Simulation summary

Sr3V2H2O5 in Immm
functional: r2SCAN
largest phonon frequency in the Brillouin zone: 1804 cm-1
frequency of the uppermost LO branch as q → 0: 1603 cm-1
first moment of the normalized phonon density of states: 421 cm-1
first-moment Debye temperature: 807 K
largest phonon DOS gap: 585 cm-1
zero-point vibrational energy: 78.2 meV per atom

GaAl2N3 in Cm
functional: r2SCAN
largest phonon frequency in the Brillouin zone: 871 cm-1
frequency of the uppermost LO branch as q → 0: 871 cm-1
first moment of the normalized phonon density of states: 494 cm-1
first-moment Debye temperature: 947 K
largest phonon DOS gap: 30 cm-1
zero-point vibrational energy: 91.8 meV per atom

Bi3O3S in R-3
functional: r2SCAN
remark: has imaginary modes; may be too low, without LO-TO splitting
largest phonon frequency in the Brillouin zone: 498 cm-1

Ca7CuPt2O12 in C2
functional: r2SCAN
largest phonon frequency in the Brillouin zone: 657 cm-1
frequency of the uppermost LO branch as q → 0: 657 cm-1
first moment of the normalized phonon density of states: 316 cm-1
first-moment Debye temperature: 606 K
largest phonon DOS gap: 29 cm-1
zero-point vibrational energy: 58.7 meV per atom

Ba2SiTe2S2 in P21/m
functional: r2SCAN+rVV10
largest phonon frequency in the Brillouin zone: 527 cm-1
frequency of the uppermost LO branch as q → 0: 527 cm-1
first moment of the normalized phonon density of states: 166 cm-1
first-moment Debye temperature: 318 K
largest phonon DOS gap: 81 cm-1
zero-point vibrational energy: 30.9 meV per atom

cubic SRO in Pm-3m
functional: r2SCAN
remark: has imaginary modes; may be too low, without LO-TO splitting
largest phonon frequency in the Brillouin zone: 708 cm-1

LiAgMnI4 in I-4
functional: r2SCAN+U+rVV10
largest phonon frequency in the Brillouin zone: 318 cm-1
frequency of the uppermost LO branch as q → 0: 316 cm-1
first moment of the normalized phonon density of states: 114 cm-1
first-moment Debye temperature: 219 K
largest phonon DOS gap: 86 cm-1
zero-point vibrational energy: 21.3 meV per atom

CuCrHfS4 in Imma
functional: r2SCAN
remark: may be too low, without LO-TO splitting
largest phonon frequency in the Brillouin zone: 397 cm-1

Bi2O2Se (bismuth oxyselenide) in I4/mmm
functional: r2SCAN
largest phonon frequency in the Brillouin zone: 514 cm-1
frequency of the uppermost LO branch as q → 0: 513 cm-1
first moment of the normalized phonon density of states: 198 cm-1
first-moment Debye temperature: 379 K
largest phonon DOS gap: 62 cm-1
zero-point vibrational energy: 36.8 meV per atom

rhombohedral molybdenum disulfide
functional: r2SCAN+rVV10
largest phonon frequency in the Brillouin zone: 474 cm-1
frequency of the uppermost LO branch as q → 0: 471 cm-1
first moment of the normalized phonon density of states: 296 cm-1
first-moment Debye temperature: 568 K
largest phonon DOS gap: 43 cm-1
zero-point vibrational energy: 55.1 meV per atom
measured: MoS2 (P63/mmc): Debye temperature = 290 K (calorimetric, fit at T near theta/2)

CrSnMoO6 in P42nm
functional: r2SCAN+U
largest phonon frequency in the Brillouin zone: 790 cm-1
first moment of the normalized phonon density of states: 402 cm-1
first-moment Debye temperature: 772 K
largest phonon DOS gap: 19 cm-1
zero-point vibrational energy: 74.8 meV per atom
mass-specific isochoric heat capacity at 298 K: 0.448 J/g·K

Mg2Mn2Ta2O9 in P-3c1
functional: r2SCAN+U
largest phonon frequency in the Brillouin zone: 800 cm-1
first moment of the normalized phonon density of states: 360 cm-1
first-moment Debye temperature: 690 K
largest phonon DOS gap: 0 cm-1
zero-point vibrational energy: 66.9 meV per atom
mass-specific isochoric heat capacity at 298 K: 0.431 J/g·K